| Compound | Symmetry | Functional | Volume [Å³ per atom] |
|---|---|---|---|
| La₄Y₂SnSiC₂ | I4/mmm | PET-MAD-S 1.6 (machine-learned potential) | 25.9 |
| Cd₃PbTe₄ | Pmm2 | PBEsol | 37.0 |